DFT results

| crystal | symmetry | system | functional | H-Sn bond length (2 nearest Sn atoms) [Å] | H–Sn distance (3rd nearest Sn atom) [Å] | dNN(H–O) [Å] |
|---|---|---|---|---|---|---|
| rutile SnO2 | P42/mnm | H on O's site, charge +1 | PBEsol | 2.13 | 2.18 | 2.55 |